Crystal; Symmetry; Case; Functional; Remark; Result
wolframite-type O4ScTa; -; -; r2SCAN meta-GGA; -; calculated minimum direct band gap 4.66 eV
(101)-oriented BaO3Th surface; #62; -; r2SCAN+rVV10; -; γ_surf 1.02 J/m^2
As4Ge2Sr3; #15; -; HSE06 hybrid DFT; -; calculated minimum direct band gap 1.42 eV
La4Nd2O9; #164; -; DD-RSH-CAM; 4f levels left out; calculated electronic band gap from the dielectric-dependent range-separated hybrid DD-RSH-CAM 6.36 eV
O10ScTaTi2Zn2; #57; -; HSE06 hybrid DFT; -; calculated energy gap 4.21 eV
Bi3K8O24Pa5; #83; -; r2SCAN meta-GGA; -; net spin moment 0.00 Bohr magnetons per atom
LiSiB6; R-3m; (10-14) surface; r2SCAN meta-GGA; may be polar; γ_surf 2.14 J/m^2
(01-12)-oriented MoO9TiV4 surface; #150; -; the study of adsorption in HSE06+D4 (starting from r2SCAN's structures); on one of two sides that nearly tie; energy of adsorption of hydrogen from D4-corrected HSE06 -0.24 eV
GePtSi; #216; -; r2SCAN meta-GGA; -; volume 17.1 A^3/atom
(001)-oriented SbSc3Si surface; #139; -; r2SCAN meta-GGA; -; vacuum work function 4.40 eV
Bi2O5S; #1; -; r2SCAN+rVV10; -; formation energy -1.38 eV/atom
C3CsSe6Ta6; #162; -; r2SCAN meta-GGA; -; "modulus of rigidity 26 GPa; Young's modulus E 67 GPa"
(201)-oriented Ag24Br8OS7 surface; #2; -; r2SCAN meta-GGA; perhaps lowered by a distortion; γ_surf 0.18 J/m^2
AlBeGaGeN4; #7; -; r2SCAN meta-GGA; -; formation energy -0.94 eV/atom
(110)-oriented Al3Li3Sb4 surface; #111; -; r2SCAN+rVV10; -; γ_surf 0.54 J/m^2
Hf4Pd7Zn4; P-43m; -; r2SCAN meta-GGA; -; B0 151 GPa